Calculated properties

[r2SCAN meta-GGA] Na4Ti3OsO12 (space group Pc): enthalpy of formation = -2.35 eV atom⁻¹
[r2SCAN+rVV10] Rb2KPtGe4 (space group Pmmn): calculated VBM–CBM gap = 0.00 eV